First-principles data

Formula; Symmetry; Case; Theory; Remark; Formation energy [eV]
Sn2BiSbSe5; Cm, monoclinic; neutral Sn antisite on the Bi site (Sn_Bi), 36-atom supercell, elemental reference states; AM05; doubtful: it includes the strain energy of another functional's geometry; -0.09
La6Bi3SbTe2; C2/m; neutral La vacancy (next to 3 Bi and 3 Te), 36-atom cell, from the pure elements; HSE; doubtful: it includes the strain energy of another functional's geometry; 2.85
Sc5RhPd4; P4/mmm; neutral Pd vacancy (8-fold site), 40-atom cell, from the pure elements; BEEF-vdW; doubtful: it includes the strain energy of another functional's geometry; 2.21
PdAu3Cu3Sn5; Cm, monoclinic; neutral vacant Cu site (Va_Cu) (next to 1 Au, 1 Cu, 1 Pd and 5 Sn), 36-atom supercell, elemental reference states; PET-OMat-S (machine-learned potential); -; 0.37
Sn3Ge4Si5; P1; neutral Si vacancy (next to 2 Ge, 1 Si and 1 Sn), 24-atom cell, from the pure elements; HSE; doubtful: it includes the strain energy of another functional's geometry; 2.25
In4Sb3Se; I-42m; neutral Se vacancy, 32-atom cell, from the pure elements; SevenNet-0 (machine-learned potential); -; 1.85
Ca2RhPd; Fm-3m; neutral H interstitial, 32-atom cell, from the pure elements; GGA-PBEsol; -; -0.83
ZrPdIn5; P4/mmm, tetragonal; neutral Zr antisite on the Pd site (Zr_Pd), 28-atom supercell, elemental reference states; LDA; doubtful: it includes the strain energy of another functional's geometry; 1.16
In5AlP5Sb; P3m1, trigonal; neutral vacant Al site (Va_Al), 48-atom supercell, elemental reference states; mBEEF; doubtful: it includes the strain energy of another functional's geometry; 4.11
InAl3P2Sb2; Cmm2, orthorhombic; neutral Al antisite on the In site (Al_In), 32-atom supercell, elemental reference states; HSE; -; -0.47
Au8Cu4Bi; C2/m, monoclinic; neutral vacant Au site (Va_Au) (site 2 of 4), 26-atom supercell, elemental reference states; r²SCAN+SOC; doubtful: it includes the strain energy of another functional's geometry; 0.47
ordered Sr1.5Ca0.5Zn; P4/mmm, tetragonal; neutral interstitial N (N_i), 24-atom supercell, elemental reference states; PET-MAD-S 1.6 (machine-learned potential); -; -2.03
CoPTe; Pmn21, orthorhombic; neutral vacant P site (Va_P), 24-atom supercell, elemental reference states; SevenNet-l3i5 (machine-learned potential); -; 1.84
Cd3SSe2; P63mc, hexagonal; neutral vacant Cd site (Va_Cd) (next to 4 Se), 48-atom supercell, elemental reference states; GGA-PBEsol; doubtful; 3.24
BaPt2InSn; P-1, triclinic; neutral interstitial C (C_i), 30-atom supercell, elemental reference states; rev-vdW-DF2; doubtful: it includes the strain energy of another functional's geometry; 2.37
TiMo3C2N2; P3m1, trigonal; neutral interstitial H (H_i), 32-atom supercell, elemental reference states; r²SCAN; -; -0.10
LaIrCoSi2; I-4m2, tetragonal; neutral Si antisite on the Co site (Si_Co), 25-atom supercell, elemental reference states; r²SCAN; -; 1.29
La2Cu3Al; P63/mmc, hexagonal; neutral La antisite on the Al site (La_Al), 36-atom supercell, elemental reference states; MACE-MPA-0 (machine-learned potential); -; 2.29
Cd2HgSe3; Cm, monoclinic; neutral interstitial Cu (Cu_i), 30-atom supercell, elemental reference states; GGA-PBEsol; doubtful: it relaxed to a cell whose proportions differ from the given one's by over 8%; 1.37
Sc10In3Sb3; P-62m, hexagonal; neutral vacant Sb site (Va_Sb), 32-atom supercell, elemental reference states; AM05; doubtful: it includes the strain energy of another functional's geometry; 4.19
RbPb2Br5; I4/mcm, tetragonal; neutral vacant Rb site (Va_Rb), 32-atom supercell, elemental reference states; HSE; doubtful: it includes the strain energy of another functional's geometry; 5.25
Sc4PSe2S; P2/m, monoclinic; neutral vacant Se site (Va_Se) (site 2 of 2), 32-atom supercell, elemental reference states; GGA-PBEsol; -; 3.66
Cd4ZnSeTe4; Cm, monoclinic; neutral vacant Te site (Va_Te) (site 1 of 4), 30-atom supercell, elemental reference states; HSE; doubtful: it includes the strain energy of another functional's geometry; 2.64
PdSn2; Fm-3m, cubic; neutral interstitial O (O_i), 24-atom supercell, Pd-rich conditions; HSE; doubtful: it includes the strain energy of another functional's geometry; -0.01
Hf2NiSi2; P4/mbm, tetragonal; neutral vacant Si site (Va_Si), 30-atom supercell, elemental reference states; r²SCAN+rVV10; doubtful: it includes the strain energy of another functional's geometry; 2.71
InB4Sb5; Cm, monoclinic; neutral vacant Sb site (Va_Sb) (next to 2 B), 30-atom supercell, elemental reference states; PET-OMAD-S (machine-learned potential); -; 1.13
SrAuO2; C2/m; neutral O vacancy (4-fold site), 24-atom cell, from the pure elements; r²SCAN+rVV10; doubtful: it includes the strain energy of another functional's geometry; 2.20
InGaB2As4; P1, triclinic; neutral Ga antisite on the As site (Ga_As) (next to 3 B), 32-atom supercell, elemental reference states; HSE; doubtful: it includes the strain energy of another functional's geometry; 1.79
TaSnPt2Se8; Pm, monoclinic; neutral vacant Se site (Va_Se) (site 5 of 8), 24-atom supercell, elemental reference states; rVV10; -; 1.41
CeNiZn; P-62m; neutral Ni vacancy (6-fold site), 27-atom cell, from the pure elements; r²SCAN; -; 1.09
MgScGa; P31m, trigonal; neutral vacant Mg site (Va_Mg), 27-atom supercell, elemental reference states; LDA; doubtful: it includes the strain energy of another functional's geometry; 1.85
SrPd2InSi; P4/nmm; neutral Sr vacancy, 30-atom cell, from the pure elements; rev-vdW-DF2; doubtful: it includes the strain energy of another functional's geometry; 3.30